Computed values

Task: estimate the DFT-r2SCAN result for Be2B24C in C222.
Answer: average volume per atom 7.1 Å³ per atom